Calculated properties

ordered Sr<sub>0.25</sub>Ca<sub>0.75</sub>S (#123), -0.75% [110] uniaxial strain by GGA-PBEsol -> strain energy E<sub>s</sub> 0.542 meV per atom, σ (uniaxial, tension positive) -0.999 GPa
La<sub>3</sub>CoSn (#221), biaxial ε<sub>∥</sub> = -1.6%, (111) plane by SevenNet-l3i5 (machine-learned potential) -> strain energy E<sub>s</sub> 2.872 meV per atom, mean in-plane stress σ<sub>∥</sub> (positive = tensile) -0.943 GPa
cobalt distannide (#140), -1.5% [110] uniaxial strain by CHGNet 0.3.0 (machine-learned potential) -> strain energy E<sub>s</sub> 0.296 meV per atom, σ (uniaxial, tension positive) -0.328 GPa
CsTlIn<sub>2</sub>I<sub>4</sub> (#10), +1% [010] uniaxial strain by GGA-PBEsol -> strain energy E<sub>s</sub> 0.112 meV per atom, σ (uniaxial, tension positive) 0.082 GPa
Na<sub>2</sub>Bi<sub>2</sub>O<sub>2</sub>SSe (#99), +1.5% [001] uniaxial strain by r²SCAN -> strain energy E<sub>s</sub> 1.040 meV per atom, σ (uniaxial, tension positive) 1.162 GPa
GeSi2 (I41/amd), +2% uniaxial strain along [100], other dimensions held by Tersoff (force field) -> strain energy E<sub>s</sub> 4.410 meV per atom, σ (uniaxial, tension positive) 3.354 GPa
K2SeS (P63mc), +4.5% biaxial strain in the (0001) plane by r²SCAN -> strain energy E<sub>s</sub> 17.76 meV per atom, mean in-plane stress σ<sub>∥</sub> (positive = tensile) 1.839 GPa
GaAl3PAs3 (Cm), -1.5% biaxial strain in the (010) plane, other dimensions held by PET-OMAD-S (machine-learned potential) -> strain energy E<sub>s</sub> 5.437 meV per atom, mean in-plane stress σ<sub>∥</sub> (positive = tensile) -2.697 GPa
TiMoGeC<sub>3</sub> (#156), biaxial ε<sub>∥</sub> = +0.8%, (0001) plane by HSE -> strain energy E<sub>s</sub> 2.094 meV per atom, mean in-plane stress σ<sub>∥</sub> (positive = tensile) 3.337 GPa
Cd<sub>4</sub>Zn<sub>3</sub>S<sub>6</sub>Se (#160), biaxial ε<sub>∥</sub> = +0.5%, (0001) plane by SevenNet-l3i5 (machine-learned potential) -> strain energy E<sub>s</sub> 0.344 meV per atom, mean in-plane stress σ<sub>∥</sub> (positive = tensile) 0.457 GPa
lead titanium oxide (#11), biaxial ε<sub>∥</sub> = -1.5%, (100) plane by r2SCAN-L -> strain energy E<sub>s</sub> 2.426 meV per atom, mean in-plane stress σ<sub>∥</sub> (positive = tensile) -1.137 GPa
4H-metallic silver (#194), biaxial ε<sub>∥</sub> = +1%, (0001) plane by LDA (remark: doubtful) -> strain energy E<sub>s</sub> 1.965 meV per atom